Calculated properties

Task: estimate the r²SCAN+rVV10 result for the reaction Se-Se + HCl → Se-Cl + H-Se of one molecule with one Se-Se bond in non-crystalline GeSe2 (at one 2.35 Å bond picked as typical, with the attacked Se bonded to 1 Se and 1 Ge, and the leaving Se to 1 Se and 1 Ge at an angle of 99° to the bond, before the molecule comes) (remark: a learned potential made the glass).
Answer: net atomic charge on the attacked Se (Bader) -0.25 e and Bader charge on the leaving Se atom -0.20 e